SiC (carborundum) (P-4m2) by optB86b-vdW (remark: doubtful: it includes the strain energy of another functional's geometry) -> energy of formation 0.54 eV per atom [observed: SiC (β, cubic, F-43m): formation enthalpy = -65.3 kJ/mol (298 K)]
WGe2 (tungsten digermanide) (I4/mmm) by BEEF-vdW -> energy of formation 0.13 eV per atom
NiPt2Sc (I4/mmm) by DFT-PBEsol -> energy of formation -0.78 eV per atom
AlIn3N2As2 (P3m1) by r²SCAN+SOC -> energy of formation -0.06 eV per atom
Pt2ZrSc3 (P4/mmm) by SOGGA11 -> energy of formation -0.83 eV per atom
TiWCa2O6 (C2/m) by DFT-PBEsol -> energy of formation -2.85 eV per atom
MoPbBa2O6 (C2/m) by DFT (LDA) (remark: doubtful: it includes the strain energy of another functional's geometry) -> energy of formation -2.54 eV per atom
InGeP (P3m1) by RPA@r²SCAN -> energy of formation -0.17 eV per atom